cubic trinickel silicide (Pm-3m, cubic), P at a vacancy trap on the Ni sublattice by r²SCAN (remark: not checked against measurements; the small cell strains the interstitial, raising its energy) -> log10 of the vacancies per host atom needed to trap half of the P (100 °C) -56.6, log10 of the vacancies per host atom needed to trap half of the P (400 °C) -31.6, log10 of the vacancies per host atom needed to trap half of the P (800 °C) -20.0